Within r²SCAN+rVV10, intermetallic Li3YIn4 in No. 155 is found to have a density of 5.36 g/cm³, an energy above competing phases of 44 meV/atom, a cohesive energy of 2.89 eV/atom and a states at Fermi level of 0.36 per eV per atom.

Within DFT (PBEsol), the lutetium vanadium oxide Lu2V2O7 in No. 119 is found to have a density of 7.69 g/cm³, an energy above competing phases of 43 meV/atom and a states at Fermi level of 0.23 per eV per atom.

the calcium vanadium oxide Ca2V2O7 in No. 2 was studied in DFT (r2SCAN), where its density equals 3.38 g/cm³, its energy above competing phases equals -46 meV/atom and its cohesive energy equals 6.05 eV/atom.

Within DFT (r2SCAN), Ba(O2)2 in No. 15 is found to have a density of 4.63 g/cm³, an energy above competing phases of 58 meV/atom and a cohesive energy of 3.89 eV/atom.

SrGa(BO3)F2 in No. 190 was studied in DFT (r2SCAN), where its density equals 4.66 g/cm³, its energy above competing phases equals 36 meV/atom and its cohesive energy equals 5.66 eV/atom.

Within DFT (r2SCAN), the silver zinc gallium sulfide AgZnGaS3 in No. 8 is found to have a density of 4.49 g/cm³, an energy above competing phases of 22 meV/atom and a cohesive energy of 3.39 eV/atom.

MgMnFeTaO6 in No. 146 was studied in r²SCAN+U, where its density equals 6.28 g/cm³ and its energy above competing phases equals 38 meV/atom.

Within r²SCAN+rVV10, the rubidium silver hafnium selenide RbAgHfSe3 in No. 11 is found to have a density of 6.36 g/cm³, an energy above competing phases of -29 meV/atom and a cohesive energy of 4.38 eV/atom.

Within r²SCAN+rVV10, intermetallic Hg5Pb in No. 59 is found to have a density of 13.27 g/cm³, a cohesive energy of 1.13 eV/atom and a states at Fermi level of 0.33 per eV per atom.

Within r²SCAN+rVV10, InSeBr in No. 14 is found to have a density of 5.32 g/cm³, an energy above competing phases of -25 meV/atom and a cohesive energy of 3.11 eV/atom. In experiments on InSeBr (CdCl2 type, R-3m), the density is 5.11 g/cm³ (experimental density, not X-ray).

LaCrSe3 in Pnma was studied in r²SCAN+rVV10, where its density equals 6.33 g/cm³, its energy above competing phases equals -26 meV/atom and its cohesive energy equals 4.83 eV/atom.

Nd2PbO in P4/nmm was studied in hybrid DFT (HSE06), where its density equals 8.48 g/cm³ and its energy above competing phases equals 14 meV/atom.

zinc-blende MgO was studied in r²SCAN+rVV10, where its density equals 2.83 g/cm³, its energy above competing phases equals 171 meV/atom and its cohesive energy equals 5.19 eV/atom. In experiments on MgO (cubic, Fm-3m), the cohesive energy is 5.17 eV per atom (atomization enthalpy at 298 K, thermochemical cycle). In experiments on MgO (magnesia, Fm-3m), the density is 3.58 g/cm³.

Within r²SCAN+U, the barium manganese oxide Ba2MnO3 in No. 15 is found to have a density of 5.86 g/cm³ and an energy above competing phases of -20 meV/atom.

ordered In2Se0.5S2.5 in No. 59 was studied in r²SCAN+rVV10, where its density equals 4.77 g/cm³, its energy above competing phases equals 69 meV/atom and its cohesive energy equals 3.54 eV/atom.

Within DFT (r2SCAN), the barium iridium germanide BaIrGe3 in No. 107 is found to have a density of 8.53 g/cm³, an energy above competing phases of -20 meV/atom, a cohesive energy of 4.72 eV/atom and a states at Fermi level of 0.34 per eV per atom.